{"formula": "Sc₃RhGa₃Si₂(10-10) surface", "sg": "P-62m", "case": "22.6 Å thick film", "xc": "HSE06", "calculated band gap [eV]": 0.00}
{"formula": "RbCrI3", "sg": "C2/m", "case": "(100) surface, 20.4 Å film", "xc": "r²SCAN+rVV10", "highest spin moment of any atom [Bohr magnetons]": 3.852}